Nb₃S₆Sn in P6₃/mcm, structure optimized with r2SCAN by DFT-HSE06 → G/A (ballistic) across (0001) 0.0425 ×10¹⁵ S/m², G/A (ballistic) across (101̄0) 0.249 ×10¹⁵ S/m², G/A (ballistic) across (112̄0) 0.249 ×10¹⁵ S/m², G/A (ballistic) across (101̄1) 0.235 ×10¹⁵ S/m²
Al₈Mo₃ in C2/m by DFT-r2SCAN (remark: not checked against measurements; it has a gap in HSE06, so may be no metal) → G/A (ballistic) across (001) 0.0176 ×10¹⁵ S/m², G/A (ballistic) across (100) 0.0192 ×10¹⁵ S/m², G/A (ballistic) across (010) 0.0131 ×10¹⁵ S/m², G/A (ballistic) across (110) 0.0140 ×10¹⁵ S/m², G/A (ballistic) across (101) 0.0190 ×10¹⁵ S/m², G/A (ballistic) across (011) 0.0138 ×10¹⁵ S/m²
MgPPt₅ in P4/mmm, structure optimized with r2SCAN by r2SCAN + SOC → G/A (ballistic) across (001) 0.408 ×10¹⁵ S/m², G/A (ballistic) across (100) 0.457 ×10¹⁵ S/m², G/A (ballistic) across (110) 0.469 ×10¹⁵ S/m², G/A (ballistic) across (101) 0.454 ×10¹⁵ S/m², G/A (ballistic) across (111) 0.466 ×10¹⁵ S/m²
LaTe2 in Pma2, r2SCAN structure, axes b < a < c by LAK (remark: without dispersion, so weakly bound layers or chains may lie too far apart; its Fermi surface is small, so slight doping could change this greatly) → G/A (ballistic) across (111) 0.0112 ×10¹⁵ S/m²
L12 HfRh₃ by r2SCAN + SOC (remark: not checked against measurements) → G/A (ballistic) across (001) 0.985 ×10¹⁵ S/m², G/A (ballistic) across (110) 0.991 ×10¹⁵ S/m², G/A (ballistic) across (111) 1.02 ×10¹⁵ S/m², orientation-averaged ballistic conductance per unit area 1.00 ×10¹⁵ S/m²
Ta in Im-3m by TASK (remark: not checked against measurements) → G/A (ballistic) across (001) 1.74 ×10¹⁵ S/m², G/A (ballistic) across (110) 1.68 ×10¹⁵ S/m², G/A (ballistic) across (111) 1.68 ×10¹⁵ S/m², orientation-averaged ballistic conductance per unit area 1.70 ×10¹⁵ S/m²
InSr in Fdd2, r2SCAN-optimized geometry with lattice parameters c < a < b by r2SCAN + SOC (remark: its Fermi surface is small, so slight doping could change this greatly) → G/A (ballistic) across (111) 0.0500 ×10¹⁵ S/m²
TiAl3-type Pd₃Ta by r2SCAN + SOC (remark: not checked against measurements) → G/A (ballistic) across (001) 0.429 ×10¹⁵ S/m², G/A (ballistic) across (100) 0.496 ×10¹⁵ S/m², G/A (ballistic) across (110) 0.537 ×10¹⁵ S/m², G/A (ballistic) across (101) 0.482 ×10¹⁵ S/m², G/A (ballistic) across (111) 0.525 ×10¹⁵ S/m², orientation-averaged ballistic conductance per unit area 0.490 ×10¹⁵ S/m²
NiSiY in Pnma, crystal structure from r2SCAN, cell edges b, a, c in order of increasing length by DFT-HSE06 → G/A (ballistic) across (001) 0.385 ×10¹⁵ S/m², G/A (ballistic) across (100) 0.404 ×10¹⁵ S/m², G/A (ballistic) across (010) 0.626 ×10¹⁵ S/m², G/A (ballistic) across (110) 0.574 ×10¹⁵ S/m², G/A (ballistic) across (101) 0.396 ×10¹⁵ S/m², G/A (ballistic) across (011) 0.589 ×10¹⁵ S/m²
B₂IrV₂ in Pnnm, r2SCAN-optimized geometry with lattice parameters c < a < b by r2SCAN + SOC → G/A (ballistic) across (111) 0.592 ×10¹⁵ S/m²
Al₂B₂Ru₃ in Cmmm, r2SCAN-optimized geometry with lattice parameters c < a < b by DFT-PBEsol → G/A (ballistic) across (111) 0.559 ×10¹⁵ S/m²
As₂BaPt in Cmcm, r2SCAN-optimized geometry with lattice parameters c < a < b by LAK → G/A (ballistic) across (001) 0.389 ×10¹⁵ S/m², G/A (ballistic) across (100) 0.346 ×10¹⁵ S/m², G/A (ballistic) across (010) 0.173 ×10¹⁵ S/m², G/A (ballistic) across (110) 0.339 ×10¹⁵ S/m², G/A (ballistic) across (101) 0.396 ×10¹⁵ S/m², G/A (ballistic) across (011) 0.382 ×10¹⁵ S/m²
ZrGa2 in Cmmm, r2SCAN structure, axes a < c < b by DFT-PBEsol → G/A (ballistic) across (001) 0.310 ×10¹⁵ S/m², G/A (ballistic) across (100) 0.468 ×10¹⁵ S/m², G/A (ballistic) across (010) 0.420 ×10¹⁵ S/m², G/A (ballistic) across (110) 0.469 ×10¹⁵ S/m², G/A (ballistic) across (101) 0.422 ×10¹⁵ S/m², G/A (ballistic) across (011) 0.325 ×10¹⁵ S/m²
Ca2Ni3Ge2 in Pmma, r2SCAN structure, axes b < c < a by LAK → G/A (ballistic) across (001) 0.134 ×10¹⁵ S/m², G/A (ballistic) across (100) 0.371 ×10¹⁵ S/m², G/A (ballistic) across (010) 0.478 ×10¹⁵ S/m², G/A (ballistic) across (110) 0.473 ×10¹⁵ S/m², G/A (ballistic) across (101) 0.275 ×10¹⁵ S/m², G/A (ballistic) across (011) 0.425 ×10¹⁵ S/m²
Mg₂Rh in I4/mmm by DFT-r2SCAN (remark: not checked against measurements) → G/A (ballistic) across (001) 0.643 ×10¹⁵ S/m², G/A (ballistic) across (100) 0.560 ×10¹⁵ S/m², G/A (ballistic) across (110) 0.494 ×10¹⁵ S/m², G/A (ballistic) across (101) 0.552 ×10¹⁵ S/m², G/A (ballistic) across (111) 0.514 ×10¹⁵ S/m², orientation-averaged ballistic conductance per unit area 0.570 ×10¹⁵ S/m²
NiSi in Pmmn, cell chosen so that a < b by DFT-r2SCAN (remark: not checked against measurements) → G/A (ballistic) across (001) 0.600 ×10¹⁵ S/m², G/A (ballistic) across (100) 0.513 ×10¹⁵ S/m², G/A (ballistic) across (010) 0.490 ×10¹⁵ S/m², G/A (ballistic) across (110) 0.505 ×10¹⁵ S/m², G/A (ballistic) across (101) 0.576 ×10¹⁵ S/m², G/A (ballistic) across (011) 0.554 ×10¹⁵ S/m²
IrNb in Pmma by DFT-HSE06 (remark: not checked against measurements; the lattice has imaginary phonons at 295 K in one or more functionals) → G/A (ballistic) across (111) 0.972 ×10¹⁵ S/m², orientation-averaged ballistic conductance per unit area 0.873 ×10¹⁵ S/m²
TlBi2 in P6/mmm, r2SCAN structure by LAK (remark: without dispersion, so weakly bound layers or chains may lie too far apart; the lattice has imaginary phonons at 295 K in one or more functionals) → G/A (ballistic) across (0001) 0.714 ×10¹⁵ S/m², G/A (ballistic) across (101̄0) 0.593 ×10¹⁵ S/m², G/A (ballistic) across (112̄0) 0.621 ×10¹⁵ S/m², G/A (ballistic) across (101̄1) 0.770 ×10¹⁵ S/m²
Li2AgAl in F-43m by DFT-r2SCAN (remark: not checked against measurements) → G/A (ballistic) across (001) 0.850 ×10¹⁵ S/m², G/A (ballistic) across (110) 0.827 ×10¹⁵ S/m², G/A (ballistic) across (111) 0.855 ×10¹⁵ S/m², orientation-averaged ballistic conductance per unit area 0.844 ×10¹⁵ S/m²
GeNi₂ in P6₃/mmc, structure optimized with r2SCAN by DFT-r2SCAN (remark: the lattice has imaginary phonons at 295 K in one or more functionals) → G/A (ballistic) across (0001) 0.776 ×10¹⁵ S/m², G/A (ballistic) across (101̄0) 0.963 ×10¹⁵ S/m², G/A (ballistic) across (112̄0) 0.946 ×10¹⁵ S/m², G/A (ballistic) across (101̄1) 0.899 ×10¹⁵ S/m²
AuIn₂Na in Cmcm, relaxed using the r2SCAN functional, a the shortest axis and b the longest by DFT-PBEsol → G/A (ballistic) across (001) 0.507 ×10¹⁵ S/m², G/A (ballistic) across (100) 0.476 ×10¹⁵ S/m², G/A (ballistic) across (010) 0.343 ×10¹⁵ S/m², G/A (ballistic) across (110) 0.460 ×10¹⁵ S/m², G/A (ballistic) across (101) 0.477 ×10¹⁵ S/m², G/A (ballistic) across (011) 0.452 ×10¹⁵ S/m²
S₂Ta₃ in Aem2, r2SCAN-optimized geometry with lattice parameters c < a < b by LAK (remark: its Fermi surface is small, so slight doping could change this greatly) → G/A (ballistic) across (111) 0.0255 ×10¹⁵ S/m²
NiAs-type CuSn by DFT-PBEsol (remark: not checked against measurements) → G/A (ballistic) across (0001) 0.822 ×10¹⁵ S/m², G/A (ballistic) across (101̄0) 0.863 ×10¹⁵ S/m², G/A (ballistic) across (112̄0) 0.866 ×10¹⁵ S/m², G/A (ballistic) across (101̄1) 0.834 ×10¹⁵ S/m², orientation-averaged ballistic conductance per unit area 0.834 ×10¹⁵ S/m²
AlAu in P2₁/m by LAK (remark: not checked against measurements) → G/A (ballistic) across (001) 0.637 ×10¹⁵ S/m², G/A (ballistic) across (100) 0.411 ×10¹⁵ S/m², G/A (ballistic) across (010) 0.480 ×10¹⁵ S/m², G/A (ballistic) across (110) 0.494 ×10¹⁵ S/m², G/A (ballistic) across (101) 0.559 ×10¹⁵ S/m², G/A (ballistic) across (011) 0.548 ×10¹⁵ S/m²
Al₄La in I4/mmm, structure optimized with r2SCAN by DFT-r2SCAN → G/A (ballistic) across (001) 0.639 ×10¹⁵ S/m², G/A (ballistic) across (100) 0.523 ×10¹⁵ S/m², G/A (ballistic) across (110) 0.530 ×10¹⁵ S/m², G/A (ballistic) across (101) 0.533 ×10¹⁵ S/m², G/A (ballistic) across (111) 0.534 ×10¹⁵ S/m²
LaNi4Si in Cmmm, r2SCAN structure, axes c < a < b by DFT-HSE06 → G/A (ballistic) across (001) 0.562 ×10¹⁵ S/m², G/A (ballistic) across (100) 0.442 ×10¹⁵ S/m², G/A (ballistic) across (010) 0.600 ×10¹⁵ S/m², G/A (ballistic) across (110) 0.503 ×10¹⁵ S/m², G/A (ballistic) across (101) 0.521 ×10¹⁵ S/m², G/A (ballistic) across (011) 0.600 ×10¹⁵ S/m²
B₂LuRu in Pnma, crystal structure from r2SCAN, cell edges b, a, c in order of increasing length by r2SCAN + SOC → G/A (ballistic) across (111) 0.317 ×10¹⁵ S/m²
CaZnSi in P63/mmc, r2SCAN structure by DFT-PBEsol → G/A (ballistic) across (0001) 0.126 ×10¹⁵ S/m², G/A (ballistic) across (101̄0) 0.123 ×10¹⁵ S/m², G/A (ballistic) across (112̄0) 0.124 ×10¹⁵ S/m², G/A (ballistic) across (101̄1) 0.126 ×10¹⁵ S/m²
N₆Ta₅ in P6₃/mcm, structure optimized with r2SCAN by DFT-PBEsol → G/A (ballistic) across (0001) 0.495 ×10¹⁵ S/m², G/A (ballistic) across (101̄0) 0.371 ×10¹⁵ S/m², G/A (ballistic) across (112̄0) 0.369 ×10¹⁵ S/m², G/A (ballistic) across (101̄1) 0.410 ×10¹⁵ S/m²
B19 IrW, crystal structure from r2SCAN, cell edges b, a, c in order of increasing length by LAK → G/A (ballistic) across (001) 0.760 ×10¹⁵ S/m², G/A (ballistic) across (100) 0.974 ×10¹⁵ S/m², G/A (ballistic) across (010) 0.956 ×10¹⁵ S/m², G/A (ballistic) across (110) 1.01 ×10¹⁵ S/m², G/A (ballistic) across (101) 0.919 ×10¹⁵ S/m², G/A (ballistic) across (011) 0.950 ×10¹⁵ S/m²
LiNi₂P₂ in I4/mmm, structure optimized with r2SCAN by LAK → G/A (ballistic) across (001) 0.605 ×10¹⁵ S/m², G/A (ballistic) across (100) 0.682 ×10¹⁵ S/m², G/A (ballistic) across (110) 0.667 ×10¹⁵ S/m², G/A (ballistic) across (101) 0.672 ×10¹⁵ S/m², G/A (ballistic) across (111) 0.661 ×10¹⁵ S/m²
AlB2-type B₂Ti, structure optimized with r2SCAN by DFT-r2SCAN → G/A (ballistic) across (0001) 0.294 ×10¹⁵ S/m², G/A (ballistic) across (101̄0) 0.347 ×10¹⁵ S/m², G/A (ballistic) across (112̄0) 0.349 ×10¹⁵ S/m², G/A (ballistic) across (101̄1) 0.331 ×10¹⁵ S/m²